Calculated properties

According to r2SCAN meta-GGA, Si3Ge (space group P-4m2) in which As replaces 1.04% of the Si atoms (3.8×10²⁰ cm⁻³) (ordered alloy, periodic array of neutral dopants, site beside 2 Si and 2 Ge, at the undoped r2SCAN lattice, site symmetry mm2, no spin-orbit coupling) (remark: not checked against measurements; another form is close in energy, and other methods may prefer it) has an energy of the conduction valley at 0.33 of the way from Γ to Z relative to the band edge in the undoped host of 0.189 eV and a Δ(E_valley − E_CBM) on doping for the conduction valley at fraction 0.33 from Γ toward Z of -0.010 eV.